DFT results

Nb5C2 (C2/c), (110) surface, 10.0 Å film
functional: TASK
work function: 3.27 eV